Simulation summary

Formula; Symmetry; Case; Theory; Remark; Result
diamond cubic Si; -; Cd at an interstitial site (Cd_i), M_tot = 1 μ_B at q = +1, M_tot = 0 μ_B at q = 0, metastable state at q = 0; DFT-HSE06; "one charge is never the lowest (negative U); such values missed their lab check"; "emission FWHM at 0 K for electron capture in charge state +1 0.04 eV; emission FWHM at 0 K for hole capture in charge state 0 0.04 eV"
monoclinic HfO2; P2_1/c, No. 14; substitutional Tc impurity at the Hf site, total magnetic moment 3 μB for q = 0 and 2 μB for q = -1; HISS; "the host also self-traps holes; such values missed their lab check"; emission FWHM at 0 K for hole capture in charge state -1 0.56 eV